* monoclinic Ga2O3, O_i, charge -2, Cs symmetry: HSE06 at r2SCAN's lattice mean distance from O to 3 Ga neighbours (for the defect's O, 80-site cell, one k-point) 2.042 Å
* wurtzite GaN, (O_N–Va_Ga) defect complex, charge -2, Cs symmetry: PBEsol at r2SCAN's lattice mean distance from O to 3 Ga neighbours (for the defect's O) 1.905 Å